At the HSE06@PBE level, Zn₂SeTe in #156 shows a calculated minimum direct band gap of 1.385 eV. When ZnSe0.5Te0.5 (alloy, F-43m) is measured, the band gap is 2.12 eV.
At the GGA-PBEsol level, ZnMgSe₂ in #160 ([112̄0] axis strained uniaxially by +1.5%) shows an energy difference ΔE with respect to the unstrained lattice of 0.952 meV atom⁻¹ and a uniaxial tensile stress (negative in compression) of 0.835 GPa.
According to GGA-PBEsol, alpha-trisilicon tetranitride ((0001) in-plane biaxial strain of +0.5%) has an energy difference ΔE with respect to the unstrained lattice of 0.712 meV atom⁻¹ and an average in-plane stress (tensile positive) of 2.360 GPa.
At the GGA-PBE level, CdMn in #221 (remark: not the ground state) shows a magnetization M of 1.86 Bohr magnetons per atom.
At the PBE+D3 level, AlGaInAs₃ in #156 shows a volume of 25.2 Å³/atom.
According to GGA-PBE, elemental thallium in #194 (remark: doubtful: the k-mesh, or the interpolation on it, may be too coarse) has a lowest q = 0 optical phonon frequency ν_opt (minus sign if imaginary) of 30.57 1/cm.
At the LDA level, a freestanding sheet of molybdenum(IV) selenide (in-plane ε_xx = ε_yy = +2.25%) shows an E_vac − E_CBM of 4.51 eV.
According to PET-MAD-S 1.6 (machine-learned potential), TiPtSi in Pnma (+1% biaxial strain in the (010) plane) (remark: without LO-TO splitting) has a highest-frequency Γ mode without LO–TO splitting of 419 1/cm.
At the LDA level, ReWS₃Se in #8 shows a calculated E_g of 0.00 eV.
According to PET-OMAD-S+D3(BJ) (machine-learned potential), zinc blende indium monoarsenide in #216 (-2.4% biaxial strain parallel to (001), zero out-of-plane strain) has a lowest q = 0 optical phonon frequency ν_opt (minus sign if imaginary) of 231.9 1/cm.
At the GGA-PBEsol level, SnGeSi₂O₈ in #156 (remark: doubtful) shows a hole effective mass (harmonic mean over directions) of 1.998 m0.
According to LDA, a freestanding sheet of In₆Se₅S (in-plane ε_xx = ε_yy = +2.4%) has an E_vac − E_CBM of 4.86 eV.